First-principles data

Task: estimate the TASK result for HfTaF<sub>6</sub> (space group Fm-3m) (constrained to the HfVF<sub>6</sub> lattice) (remark: doubtful: a missing or small moment may come from starting with too little spin, or none).
Answer: D(E) averaged from about 0.2 eV below to about 0.2 eV above E<sub>F</sub> 1.038 states/eV per atom

Q: What does LDA give for CsCuSe (space group P6<sub>3</sub>/mmc)?
A: The mean atomic volume is 26 Å³/atom.